r2SCAN+rVV10 run on C20H30N2O6P2 (space group P-1) finished: effective mass of electrons = 46.00 mₑ
r²SCAN run on ZnO (space group P3m1) finished: calculated minimum direct energy gap = 1.20 eV [lab value: ZnO (adamantine, P63mc): band gap = 3.3 eV (300 K)]
r2SCAN+rVV10 run on Sr₂AcPaAs₄ (space group P2/m) finished: Ac 6d PDOS per atom integrated over occupied states = 2.0, Ac 5f PDOS per atom integrated over occupied states = 0.4, Ac 5f-band center vs. VBM (occupied states) = -2.53 eV, Pa 6d PDOS per atom integrated over occupied states = 2.8, Pa 5f PDOS per atom integrated over occupied states = 1.6, Pa 5f-band center vs. VBM (occupied states) = -1.01 eV
r²SCAN run on LiBr·H₂O (space group Cmcm) finished: shear modulus of elasticity = 14.6 GPa, Young's modulus = 36.8 GPa, Poisson's ratio (μ) = 0.26, mass density = 2.75 g/cm^3, bulk modulus = 25.6 GPa, elastic anisotropy (universal index) = 0.10 [lab value: LiBr(H2O) (phase not stated): density = 2.51 g/cm³]
r2SCAN+rVV10 run on Er6MnBi2 (space group P-62m) finished: magnitude of e²qQ/h at the Bi site = 12.8 MHz, frequency of the uppermost Bi NQR line = 2.13 MHz
r2SCAN+U run on Fe₃TiSn₂(PO₄)₆ (space group R3) finished: C11 = 112 GPa, C12 = -2.5 GPa, C13 = 57.7 GPa, C33 = 178 GPa, C44 = 40.7 GPa, C14 = -2.1 GPa
r2SCAN+rVV10 run on CsTlHgCl4 (space group P21/m) finished: electron m* (∥ b) = 1.1 mₑ, effective mass mn* for electrons 6° away from the c axis = 1.7 mₑ, electron mass in a direction 6° away from the perpendicular to the b–c plane = 7.0 mₑ
r²SCAN run on CaCd₃O₄ (space group Pm3̄m) finished: Cd 4d PDOS per atom integrated over occupied states = 9.9, Cd 4d-band center vs. VBM (occupied states) = -6.94 eV, O 2p PDOS per atom integrated over occupied states = 5.3, O 2p-band center vs. VBM (occupied states) = -2.07 eV